Formula	Symmetry	Theory	Remark	Computed band gap E_g [eV]
Bi2Li3Nd	No. 164	DFT-HSE06	4f levels left out	0.00
GdI2LaSi2	No. 156	DFT-HSE06	-	0.00
C8H18N2NiS2	No. 7	DFT-HSE06	-	3.54
BaNiP2O7 (barium nickel diphosphate)	No. 2	DFT-HSE06	-	5.13